{"compound": "VTaC", "space_group": "P2_1/m", "system": "lattice parameters set to TiTaC values", "method": "DFT-r2SCAN", "mean density of states in a window of roughly ±0.2 eV centred on EF [states/eV per atom]": 0.393, "direction-averaged Drude plasma frequency [eV]": 2.655, "ρ0λ averaged over transport directions [10⁻¹⁶ Ω m²]": 24.97}
{"compound": "LiBa2TiO6", "space_group": "Fm-3m", "method": "WC", "remark": "doubtful: a missing or small moment may come from starting with too little spin, or none", "mean density of states in a window of roughly ±0.2 eV centred on EF [states/eV per atom]": 1.332, "maximum spin magnetic moment on a single atom [Bohr magnetons]": 0.000}
{"compound": "PdNiGe2Si2", "space_group": "R-3m", "system": "lattice parameters set to CoNiGe2Si2 values", "method": "DFT-PBEsol", "mean density of states in a window of roughly ±0.2 eV centred on EF [states/eV per atom]": 0.323}
{"compound": "CaAuAl4Ge2", "space_group": "R-3m", "method": "DFT-HSE06", "mean density of states in a window of roughly ±0.2 eV centred on EF [states/eV per atom]": 0.141}
{"compound": "WMoSn", "space_group": "I4/mmm", "system": "+1% biaxial strain parallel to (001)", "method": "rev-vdW-DF2", "mean density of states in a window of roughly ±0.2 eV centred on EF [states/eV per atom]": 0.361}
{"compound": "1T-SiTe2", "method": "DFT-r2SCAN", "remark": "doubtful", "mean density of states in a window of roughly ±0.2 eV centred on EF [states/eV per atom]": 0.399}
{"compound": "Mg2Sc3Cu", "space_group": "P4/mmm", "method": "MS-PBEl", "mean density of states in a window of roughly ±0.2 eV centred on EF [states/eV per atom]": 0.809}
{"compound": "Ti3Mo3Al2", "space_group": "Pmm2", "system": "on the lattice of W3Mo3Al2", "method": "DFT (LDA)", "mean density of states in a window of roughly ±0.2 eV centred on EF [states/eV per atom]": 1.323}